Computed values

DFT (PBEsol) gives tin substituting for antimony in cubic Ti₃Sb (1 out of 8) a density of states within about 0.4 eV of the Fermi energy of 1.476 states/eV per atom.

hybrid DFT (HSE06) predicts that Co₈Pt [No. 139] (remark: doubtful: the cells may be in different spin or electronic states, so their differences needn't come from the stated change) has a density of states within about 0.4 eV of the Fermi energy of 0.410 states/eV per atom, a spin polarisation in the vicinity of the Fermi level of -59.00 % and a largest atomic spin magnetic moment of 2.065 μB.

DFT (PBEsol) gives Sc substituting for Co in Co2B [I4/mcm] (1 in 16) a density of states within about 0.4 eV of the Fermi energy of 0.982 states/eV per atom, a spin polarisation in the vicinity of the Fermi level of -40.58 %, a M_tot per cell of 11.51 μB and a largest atomic spin magnetic moment of 1.305 μB.

DFT (r2SCAN) gives zinc substituting for magnesium in hexagonal MgB₂ (1 out of 24) a density of states within about 0.4 eV of the Fermi energy of 0.204 states/eV per atom.

HISS gives a neutral vacancy on the ruthenium sublattice in ZrRuPdGa [No. 119] (32 atoms per supercell) a density of states within about 0.4 eV of the Fermi energy of 0.285 states/eV per atom.

hybrid DFT (HSE06) gives Cu substituting for Mn in MnAl6 [Cmcm] (1 in 4) a density of states within about 0.4 eV of the Fermi energy of 0.258 states/eV per atom.

DFT (r2SCAN) gives boron substituting for carbon (next to 1 Mo and 3 Si) in WMoSi₃C₅ [No. 160] (1 out of 20) (remark: doubtful: the average over energy may be far from the value at the Fermi level itself, and can even change the other way) a density of states within about 0.4 eV of the Fermi energy of 0.324 states/eV per atom.

OFR2 predicts that CaPt₃Al₂ [No. 191] has a density of states within about 0.4 eV of the Fermi energy of 0.302 states/eV per atom.